Calculated properties

We ran GFN1-xTB (tight binding) on GeSi7 [P-4m2] (-2% biaxial strain in the (001) plane) (remark: without LO-TO splitting) and found that its top optical phonon is 454 cm⁻¹.
When cubic magnesium telluride [#225] is calculated with MACE-MPA-0 (machine-learned potential) (remark: without LO-TO splitting), the top optical phonon is 107 cm⁻¹. As measured, MgTe (phase not stated) has a zone-centre TO phonon of 235 cm⁻¹ (300 K, Raman spectroscopy).